Calculated properties

Q: What does HSE06 hybrid DFT give for Zn on Si's site in diamond cubic Si (Fd-3m) (charge 0, spin 1, about C3v symmetry, nucleus: Si with 3 Si at 2.33 to 2.35 Å and 1 Zn at 2.45 Å, 2.45 Å from the atom with the most spin, mean of 3 alike) (remark: the ground state is unsure; sensitive to the k-mesh; the isotropic part lacks core polarization)?
A: The isotropic hyperfine constant a(²⁹Si) is -39.7 MHz and the axial component b of the ²⁹Si hyperfine tensor (A∥ = a + 2b) is -15.6 MHz.